Computed values

| formula | space group | functional | result |
|---|---|---|---|
| trigonal YbMn2Sb2 | P-3m1 | r2SCAN+rVV10 | lightness in the CIE L*a*b* color space 69; CIE a* 0.00; CIE b* -3; chroma C* 3 |
| tetragonal Sc2CoNi | P4/mmm | r2SCAN | real part of the relative permittivity at 633 nm 2.5; imaginary part of the relative permittivity at 633 nm 12 |
| orthorhombic YAgS2 | Pnma | r2SCAN | closest Ag–S contact distance 2.51 Å; closest Y–S contact distance 2.76 Å |
| rhombohedral Zr2FeIr3 | R-3m | r2SCAN | ρλ along the worst axis 16.8 ×10⁻¹⁶ Ω m² |